Computed values

| crystal | symmetry | functional | remark | enthalpy of formation [eV per atom] |
|---|---|---|---|---|
| monoclinic ZrAg2In | P2/m | DFT (r2SCAN) | doubtful | -0.12 |
| orthorhombic Mg2Cd2SSe2Te | Amm2 | PET-OMat-S (machine-learned potential) | - | -0.86 |
| rhombohedral LaTlS2 | R-3m | RPA@r2SCAN | - | -1.74 |
| tetragonal Mo3In | P4/mmm | DFT (r2SCAN) | - | 0.24 |
| orthorhombic Al4GaP3Se3 | Pmm2 | DFT (r2SCAN) | - | -0.82 |
| LiYS2 | R-3m | DFT (r2SCAN) | - | -2.15 |
| hexagonal NaLiO2 | P6_3/mmc | DFT (LDA) | - | -1.57 |
| WRu2Ni | P4/mmm | MACE-MPA-0 (machine-learned potential) | - | -0.04 |
| orthorhombic ZrCu2SiGe | Cmcm | MACE-MPA-0 (machine-learned potential) | - | -0.40 |
| hexagonal YNi2Al3 | P6/mmm | BLYP | - | -0.68 |
| monoclinic In3AlNAs3 | Cm | DFT-PBEsol | - | -0.10 |
| InCdSb | P63mc | hybrid DFT (HSE06) | - | 0.05 |